crystal & space group & case & theory & remark & result \\
\hline
vacant O site in amorphous In–Zn oxide (In:Zn = 5:1) & - & mean over sites & DD-PBE0 + transition-state theory with r2SCAN prefactors & a learned potential made the glass; not checked against measurements; leaves out hops that are too fast for the theory, which lowers the mean & log10 of the vacancy jump rate in Hz at 250 °C, lowest-barrier jump, charge state +2 7.4; log10 of the vacancy jump rate in Hz at 400 °C, lowest-barrier jump, charge state +2 8.6 \\
GaAs & - & P_i, charge -1 & HSE06 (partly with r2SCAN force constants) + T-matrix & not checked against measurements; the defect's scattering is probably a little low; a charged defect's resonance can depend on the cell's size; from a small supercell, whose images affect the defect strongly & lowest resonance frequency of phonon scattering from scattering phase shifts, sharp and broad resonances alike 1.7 THz \\
bare Al(111) & - & ordered monolayer of the phosphonic acid C11H23O3P (R-PO(OH)2 → RPO3H* + ½ H2, R = undec-10-enyl), 4.84 molecules per nm², 1 per cell & optB88-vdW on rev-vdW-DF2 geometries & not checked against measurements; a thicker slab binds a little more weakly & reaction energy per molecule relative to the uncoated surface and gas-phase molecules (negative = favorable) -3.78 eV \\
bare α-quartz SiO2(0001), closed by siloxane bridges & - & C atom (bonded to 3 H and C; one of 2 alike) of intact adsorbed AlMe2(OiPr), coverage 0.70 per nm² & r2SCAN+rVV10 & - & bonded C–H distance 1.09 Å; C–C bond length 1.52 Å; height h above the top non-H atom of the adsorbate-free slab 3.2 Å \\
amorphous indium gallium oxide with an atomic In:Ga ratio of 1:2 & - & O atom (bonded to 1 In and 2 Ga; 3.94 Å from the defect) at interstitial H (charge -1; as H on metal; nearest metals In at 1.9 Å, In at 2.0 Å, Ga at 3.2 Å, Ga at 3.2 Å and In at 3.5 Å) & r²SCAN & not checked against measurements; a learned potential made the glass; usually not the lowest form at this charge; includes a lasting rearrangement of the glass; without the cell's charged background, about 0.2 eV higher per unit of positive charge; with the core hole its sign may differ & initial-state O 1s core-level shift (CLS) from the mean O binding energy in the defect-free film 0.22 eV; O 1s binding energy shift in the initial-state approximation, relative to the same atom without the defect 0.07 eV \\
a 6-atom Re cluster on monolayer MoTe2 & - & lowest form found, unreacted with the surface & rev-vdW-DF2 & the same calculation in r2SCAN+rVV10 missed its lab check; rests on an intact structure that is metastable against reacting with the surface & excess energy per atom relative to the bulk metal 3.05 eV; average binding energy per atom of the supported cluster, free-atom reference (positive = bound) 5.03 eV; splitting energy into 4-atom + 2-atom adsorbed clusters 6.35 eV; splitting energy into 3-atom + 3-atom adsorbed clusters 6.93 eV \\
CuI & F-43m & in shear on (111) along [1-10], other stresses relaxed & r²SCAN & - & strain energy at 42% shear strain 135.2 meV per atom; strain energy at 43.8% shear strain 143.3 meV per atom \\
a-Si2N2O with coverages of 1.7 nm⁻² for NH2, 3.4 nm⁻² for OH and 3.4 nm⁻² for NH & - & etch step (*N)(*O)2SiF + HF(g) → (*N)(*O)SiF2 + *OH (HF breaking the Si-O back bond), at the Si that starts bonded to F at 1.59, O at 1.62, O at 1.62 and N at 1.70 Å, whose 1.62 Å bond breaks, 1.18 nm² cell & r2SCAN+rVV10 & its edge-sharing tetrahedra may be unusually reactive; one patch of a glass that a learned potential made; one site of one small amorphous model; the surface is metastable, as it has a lower form & zero-point vibrational energy (ZPVE) contribution to the reaction energy from isolated reactants to product 0.10 eV \\
monoclinic ZrO2 & - & Pd_Zr, charge -3, spin 1/2, about C1 symmetry, nucleus: Zr with 7 O at 2.06 to 2.32 Å, 2.93 Å from the atom with the most spin & HSE & hardly checked against measurements for such a metal; the isotropic part lacks core polarization & ⁹¹Zr anisotropic hyperfine coupling constant b (A∥ = a + 2b) -0.24 MHz \\
reaction Ru(CH2CHCHCH2)(PhEt)* → Ru(cyclo[C(CH2CH2)CHCHCHCHCH])(CH2CHCHCH2)* + H* on Ru(10-15) precovered with 5.9 CO per nm² & - & 1.69 nm² cell, PhEt: ethylbenzene & optB88-vdW//rev-vdW-DF2 & the same calculation in rev-vdW-DF2 missed its lab check on clean surfaces' barriers; an adsorbed state may be short-lived & forward activation barrier from the adsorbed reactant 1.27 eV \\
O vacancy with added H and OH near the interface of GeO2 on Ge(001) & - & 0.4 Å into the amorphous GeO2 from interface 1 & HSE & one site in one model; one charge is only metastable; a lower structure may be missing; this method missed its lab check & Et − Ev (+2/+1), Ge 0.95 eV; Et − Ev (+2/0), Ge -0.08 eV; Et − Ev (+1/0), Ge -1.11 eV \\
aqueous cleavage of the Hf-O bond of Hf(OH)3-OY(OH)2(H2O) (a cluster model of doped or mixed HfO2) by F⁻ & - & 3 further explicit waters, etchant at 1 mol/L, a path on which the metal first binds the new group & r2SCAN-D4/SMD//B3LYP-D4 & this method missed its lab check; includes the metal's uptake of water; the metal may hold too few waters; forms with a further bridge, which can be much lower, were left out & Gibbs energy change ΔG for forming the prereaction complex from the separated reactants at 25 °C -85.4 kJ/mol; first transition-state free energy referenced to the reactants at infinite separation (hafnium–fluorine bond formation, 25 °C) -52.0 kJ/mol; ΔG(separated reactants → intermediate) at 25 °C, with the bond still intact and a new ligand other than water on the metal -104.3 kJ/mol; Gibbs energy of the Hf–O cleavage transition state (TS2) at 25 °C measured from the reactants at infinite separation -58.2 kJ/mol; Gibbs free energy of the product complex relative to the separated reactants at 25 °C -85.7 kJ/mol \\
fluorinated ZnO(10-10) surface of wurtzite, 11.9 F per nm² & - & C atom (in C2H6In; bonded to 3 H and In; C-In 2.13 Å) of reacted InMe3 (split into C2H6In (on F and O) and CH3 (on Zn)), coverage 0.75 per nm² & r2SCAN ΔSCF on r2SCAN+rVV10 geometries & its lab check passed, but had no case like this; the surface is metastable, as it has a lower form; other products may be lower & EB(C 1s) (adsorbate-free surface E_vac = 0, calibrated to one experimental line) 289.91 eV \\
beta-Ga2O3 & C2/m & C on O's site next to Si on Ga's site, charge 0, spin 1/2, on the Ga site with 4 O at a mean 1.84 Å and the O site with 3 Ga at a mean 1.87 Å, about C1 symmetry, nucleus: Si with 3 O at 1.67 to 1.68 Å and 1 C at 1.77 Å, part of the defect, 1.77 Å from the atom with the most spin & PBEsol on HSE06 geometries & the isotropic part lacks core polarization & ²⁹Si isotropic hf coupling (Axx + Ayy + Azz)/3 39.7 MHz; ²⁹Si dipolar hyperfine coupling T (A∥ = a_iso + 2T) -2.36 MHz \\
bare TiC(100) surface & - & ordered monolayer of the carboxylic acid C5H10O2 (R-COOH → RCOO* + ½ H2, R = butyl) & BEEF-vdW on rev-vdW-DF2 geometries & not checked against measurements; a small difference, which magnifies errors & reaction energy ΔEr per molecule inserted into the monolayer (from 3.57 to 4.29 molecules/nm², negative if downhill) -0.7 eV; reaction energy ΔEr per molecule inserted into the monolayer (from 4.29 to 5.36 molecules/nm², negative if downhill) -0.5 eV \\
zinc-blende ZnS & F-43m & P on S's site, charge +3, C1 symmetry, local vibrational mode: the highest of 4 found about its light atoms, mainly a stretch of S-P & HSE06 at r2SCAN's lattice & the defect has a further local mode, which wasn't calculated; the cell may be too small & harmonic mode frequency ω (64-site supercell, Brillouin zone sampled at one point) 464 cm⁻¹ \\